DFT results

Task: estimate the transition-state theory on optB88-vdW//r²SCAN+rVV10 result for the reaction N-H* + Si2H6 → N-SiH2(SiH3)* + H2 on amorphous Si$_{2}$N$_{2}$O functionalized with NH$_{2}$ at 1.7/nm², OH at 3.4/nm² and NH at 3.4/nm² (1.18 nm² cell, gas at 10 Pa) (remark: r2SCAN+rVV10 missed its lab check on sticking probabilities; its edge-sharing tetrahedra may be unusually reactive; one patch of a glass that a learned potential made; the slab has a lower form; with estimated vibrations).
Answer: log10 of the net rate per site in s⁻¹, ignoring competing reactions (150 °C) -12.5, log10 of the net rate per site in s⁻¹, ignoring competing reactions (250 °C) -10.2, log10 of the net rate per site in s⁻¹, ignoring competing reactions (350 °C) -8.6 and log10 of the net rate per site in s⁻¹, ignoring competing reactions (450 °C) -7.5

Q: What does transition-state theory on rev-vdW-DF2//r²SCAN+rVV10 give for the reaction O-H* + MoO2Cl2 → O-MoO2Cl* + HCl at a full inhibitor layer of (dimethylamino)trimethylsilane (bound by SiMe3(NMe2) + H* → SiC3H9* + C2H7N; 2.7 per nm²), less one molecule per cell, on amorphous Al2O3 with 7.2 OH per nm² (1.11 nm² cell, gas at 10 Pa) (remark: not checked against measurements; one patch of a glass that a learned potential made; the slab has a lower form; with estimated vibrations)?
A: The log10 of the net rate per site in s⁻¹, ignoring competing reactions (250 °C) is 4.2, the log10 of the net rate per site in s⁻¹, ignoring competing reactions (400 °C) is 3.9 and the log10 of the net rate per site in s⁻¹, ignoring competing reactions (550 °C) is 3.4.

Task: estimate the transition-state theory on ωB97M-V//r²SCAN+rVV10 result for the reaction O-H* + Ru(EtCp)2 → O-Ru(EtCp)* + EtCpH (Ru(EtCp)2 = bis(ethylcyclopentadienyl)ruthenium) on β-Si$_{3}$N$_{4}$(0001) with mixed OH/NH termination (6.0 and 6.0 groups per nm², respectively) (1.50 nm² cell, gas at 10 Pa) (remark: r2SCAN+rVV10 missed its lab check on sticking probabilities; the slab has a lower form).
Answer: log10 of the net rate per site in s⁻¹, ignoring competing reactions (150 °C) -19.5, log10 of the net rate per site in s⁻¹, ignoring competing reactions (250 °C) -14.8, log10 of the net rate per site in s⁻¹, ignoring competing reactions (350 °C) -11.6 and log10 of the net rate per site in s⁻¹, ignoring competing reactions (450 °C) -9.6

Task: estimate the transition-state theory on optB88-vdW//r²SCAN+rVV10 result for the reaction PH2(tBu) → PH2* + tBu* (opening one of the surface's Si-O bonds; PH2(tBu) = (tert-butyl)phosphine) on dried a-SiO$_{2}$ with strained, exposed Si sites and 1.4 free OH/nm² (1.45 nm² cell, gas at 10 Pa) (remark: r2SCAN+rVV10 missed its lab check on sticking probabilities; one patch of a glass that a learned potential made; the product can fall back, so it assumes a further step that takes 1 s; the slab has a lower form; with estimated vibrations).
Answer: log10 of the net rate per site in s⁻¹, ignoring competing reactions (150 °C) -9.8, log10 of the net rate per site in s⁻¹, ignoring competing reactions (250 °C) -6.7, log10 of the net rate per site in s⁻¹, ignoring competing reactions (350 °C) -6.3 and log10 of the net rate per site in s⁻¹, ignoring competing reactions (450 °C) -7.1

Q: What does transition-state theory on optB88-vdW//r²SCAN+rVV10 give for the reaction HfCl4 → HfCl3* + Cl* at a full inhibitor layer of dichlorodimethylsilane (bound by SiMe2Cl2 → SiC2H6* + 2 Cl*; 2.0 per nm²) on W (110), bare (1.48 nm² cell, gas at 10 Pa) (remark: not checked against measurements; from a constrained structure, not a true saddle; the inhibitors move aside, over an unknown barrier; the product can fall back, so it assumes a further step that takes 1 s; with estimated vibrations)?
A: The log10 of the net rate per site in s⁻¹, ignoring competing reactions (150 °C) is -4.8, the log10 of the net rate per site in s⁻¹, ignoring competing reactions (250 °C) is -6.5 and the log10 of the net rate per site in s⁻¹, ignoring competing reactions (350 °C) is -7.7.

Task: estimate the transition-state theory on optB88-vdW//r²SCAN+rVV10 result for the reaction O-H* + SiMe3(NMe2) → O-SiMe3* + HNMe2 (SiMe3(NMe2) = (dimethylamino)trimethylsilane) on surface-hydroxylated ($\bar{1}$11)-oriented monoclinic HfO$_{2}$ carrying 2.3 terminally bound and 2.3 bridged OH per nm² (1.31 nm² cell, gas at 10 Pa) (remark: r2SCAN+rVV10 missed its lab check on sticking probabilities; the adsorbed and transition states count from slightly different forms of the surface; the reference surface relaxed to a lower form).
Answer: log10 of the net rate per site in s⁻¹, ignoring competing reactions (150 °C) 0.4, log10 of the net rate per site in s⁻¹, ignoring competing reactions (250 °C) -0.3, log10 of the net rate per site in s⁻¹, ignoring competing reactions (350 °C) -0.7 and log10 of the net rate per site in s⁻¹, ignoring competing reactions (450 °C) -1.0

Task: estimate the transition-state theory on r²SCAN+rVV10 result for the reaction [C5H5N]H* + Hf(NMe2)4 → [C5H5N]Hf(NMe2)3* + HNMe2 (Hf(NMe2)4 = tetrakis(dimethylamido)hafnium) at a full inhibitor layer of pyridine (bound by pyridine + H* → C5H6N*; 1.4 per nm²) on a-TiO$_{2}$ with an OH site density of 4.1 sites/nm² (1.46 nm² cell, gas at 10 Pa) (remark: not checked against measurements; a lower path may exist; from a constrained structure, not a true saddle; one patch of a glass that a learned potential made; the reference layer relaxed to a lower form; the top may be a constrained point on the way into the layer; with estimated vibrations).
Answer: log10 of the net rate per site in s⁻¹, ignoring competing reactions (150 °C) 0.3, log10 of the net rate per site in s⁻¹, ignoring competing reactions (250 °C) 1.7 and log10 of the net rate per site in s⁻¹, ignoring competing reactions (350 °C) 0.9

Task: estimate the transition-state theory on optB88-vdW//r²SCAN+rVV10 result for the reaction HfCl4 → HfCl3* + Cl* at a full inhibitor layer of pyridine (bound by pyridine → C5H4N* + ½ H2; 4.7 per nm²), less one molecule per cell, on Cu (111), bare (1.48 nm² cell, gas at 10 Pa) (remark: not checked against measurements; from a constrained structure, not a true saddle; the inhibitors move aside, over an unknown barrier; the product can fall back, so it assumes a further step that takes 1 s; the top may be a constrained point on the way into the layer; with estimated vibrations).
Answer: log10 of the net rate per site in s⁻¹, ignoring competing reactions (150 °C) -6.3, log10 of the net rate per site in s⁻¹, ignoring competing reactions (250 °C) -7.4 and log10 of the net rate per site in s⁻¹, ignoring competing reactions (350 °C) -8.2

Task: estimate the transition-state theory on rev-vdW-DF2//r²SCAN+rVV10 result for the reaction Si-H* + Hf(MeCp)2Me(OMe) → Si-Hf(MeCp)2(OMe)* + CH4 (Hf(MeCp)2Me(OMe) = methoxo(methyl)bis(methylcyclopentadienyl)hafnium) on Si(100) (2×1) reconstructed surface with every dimer atom capped by one H (1.18 nm² cell, gas at 10 Pa) (remark: this method missed its lab check on sticking probabilities; with estimated vibrations).
Answer: log10 of the net rate per site in s⁻¹, ignoring competing reactions (150 °C) -10.1, log10 of the net rate per site in s⁻¹, ignoring competing reactions (250 °C) -8.5, log10 of the net rate per site in s⁻¹, ignoring competing reactions (350 °C) -7.3 and log10 of the net rate per site in s⁻¹, ignoring competing reactions (450 °C) -6.5

Task: estimate the transition-state theory on rev-vdW-DF2//r²SCAN+rVV10 result for the reaction [C4H9S]* + MoCl5 → Cl* + [C4H9S]MoCl4 at a full inhibitor layer of butanethiol (bound by BuSH + OH* → C4H9S* + H2O; 4.1 per nm²), less one molecule per cell, on amorphous MoO3 with 4.1 OH per nm² (a model of molybdenum's native oxide) (1.46 nm² cell, gas at 10 Pa) (remark: not checked against measurements; a structure isn't fully relaxed; one patch of a glass that a learned potential made; other bonds change too; with estimated vibrations).
Answer: log10 of the net rate per site in s⁻¹, ignoring competing reactions (250 °C) -0.8, log10 of the net rate per site in s⁻¹, ignoring competing reactions (400 °C) -0.8 and log10 of the net rate per site in s⁻¹, ignoring competing reactions (550 °C) -0.8

Q: What does transition-state theory on rev-vdW-DF2//r²SCAN+rVV10 give for the reaction ZnEt2 → ZnEt* + Et* (ZnEt2 = diethylzinc) on Mo (110), bare (1.12 nm² cell, gas at 10 Pa) (remark: this method missed its lab check on sticking probabilities; the saddle may be that of another motion)?
A: The log10 of the net rate per site in s⁻¹, ignoring competing reactions (150 °C) is 4.4, the log10 of the net rate per site in s⁻¹, ignoring competing reactions (250 °C) is 4.3, the log10 of the net rate per site in s⁻¹, ignoring competing reactions (350 °C) is 4.3 and the log10 of the net rate per site in s⁻¹, ignoring competing reactions (450 °C) is 3.5.

Task: estimate the transition-state theory on optB88-vdW//r²SCAN+rVV10 result for the reaction Mo(CO)5* + H2 → Mo(CO)4(H2)* + CO on AlN(0001), with NH2 on three in four of the top Al atoms and NH3 on the rest, carrying the product of Mo(CO)6 → Mo(CO)5* + CO (1.00 nm² cell, gas at 10 Pa) (remark: not checked against measurements; a lower path may exist; the ligand could probably leave far faster unaided; the polar slab has an unscreened field; the saddle may be that of another motion).
Answer: log10 of the net rate per site in s⁻¹, ignoring competing reactions (150 °C) -8.8, log10 of the net rate per site in s⁻¹, ignoring competing reactions (250 °C) -5.8, log10 of the net rate per site in s⁻¹, ignoring competing reactions (350 °C) -3.7 and log10 of the net rate per site in s⁻¹, ignoring competing reactions (450 °C) -2.3